Formula & Space group & System & Theory & Result \\
\hline
Na$_{4}$KI$_{5}$ & Immm, #71 & - & DFT-HSE06 & density 3.483 g/cm³; mean distance to the nearest neighbour 3.248 Å; lattice constant a 4.653 Å; lattice constant b 6.692 Å; lattice constant c 23.44 Å; mean distance from the K site to its 6 nearest neighbours 3.432 Å \\
NaCa$_{2}$AsO & P4/mmm, #123 & - & DFT-PBEsol & mean electron effective mass 0.21 m_e \\
BaPbF$_{6}$ (barium hexafluoroplumbate(IV)) & R$\bar{3}$m, #166 & using the BaMoF$_{6}$ cell parameters & DFT-r2SCAN & lowest optical phonon at the zone centre (negative if imaginary) -88.59 cm⁻¹ \\
BaSrMg4Cu4 & Cmmm & - & AM05 & density of states within about 0.4 eV of the Fermi level 0.561 states/eV per atom \\